Computed values

We ran HSE06 hybrid DFT on a titanium–oxygen defect pair (Ti_Al–O_N) in wurtzite AlN [P63mc, No. 186] (charge -1, spin 3/2, about C1 symmetry, nucleus: N with 4 Al at 1.85 to 1.91 Å, 3.51 Å from the atom with the most spin) and found that its principal ¹⁴N hyperfine value (smallest in size) is 13.3 MHz, its principal ¹⁴N hyperfine value (middle in size) is 13.3 MHz, its principal ¹⁴N hyperfine value (largest in size) is 16.5 MHz and its core-polarization part of the isotropic ¹⁴N hyperfine coupling is -0.74 MHz. When an iron–fluorine defect pair (Fe_Ga–F_N) in wurtzite GaN [P63mc, No. 186] (charge +2, spin 5/2, about Cs symmetry, nucleus: N with 1 Fe at 1.91 Å and 3 Ga at 1.95 to 1.97 Å, 1.91 Å from the atom with the most spin, mean of 2 alike) is calculated with HSE06 hybrid DFT, the principal ¹⁴N hyperfine value (smallest in size) is 3.14 MHz, the principal ¹⁴N hyperfine value (middle in size) is 3.41 MHz, the principal ¹⁴N hyperfine value (largest in size) is 6.29 MHz and the core-polarization part of the isotropic ¹⁴N hyperfine coupling is -1.89 MHz. When a nitrogen–boron defect pair (N_B–B_N) in h-BN (at the measured lattice, charge +1, spin 1/2, about Cs symmetry, nucleus: N with 1 N at 1.34 Å and 2 B at 1.45 to 1.54 Å, with the most spin) is calculated with HSE06 hybrid DFT, the principal ¹⁴N hyperfine value (smallest in size) is -5.31 MHz, the principal ¹⁴N hyperfine value (middle in size) is -5.42 MHz, the principal ¹⁴N hyperfine value (largest in size) is 54.8 MHz and the core-polarization part of the isotropic ¹⁴N hyperfine coupling is -19.7 MHz. We ran HSE06 hybrid DFT on bismuth at the silicon position (Bi_Si) in beta-Si3N4 (charge 0, spin 1/2, about Cs symmetry, nucleus: N with 2 Si at 1.70 Å and 1 Bi at 2.09 Å, 3.32 Å from the atom with the most spin) (remark: this charge is never the stable one) and found that its principal ¹⁴N hyperfine value (smallest in size) is 30.7 MHz, its principal ¹⁴N hyperfine value (middle in size) is 30.9 MHz, its principal ¹⁴N hyperfine value (largest in size) is 45.3 MHz and its core-polarization part of the isotropic ¹⁴N hyperfine coupling is -4.01 MHz. We ran HSE06 hybrid DFT on P on Si's site next to P on Si's site in Si2N2O [Cmc21] (charge +1, spin 1/2, about C1 symmetry, nucleus: N with 1 P at 1.67 Å and 2 Si at 1.75 to 1.76 Å, 1.67 Å from the atom with the most spin) (remark: this charge is never the stable one) and found that its principal ¹⁴N hyperfine value (smallest in size) is 21.5 MHz, its principal ¹⁴N hyperfine value (middle in size) is 21.9 MHz, its principal ¹⁴N hyperfine value (largest in size) is 35.1 MHz and its core-polarization part of the isotropic ¹⁴N hyperfine coupling is -3.85 MHz.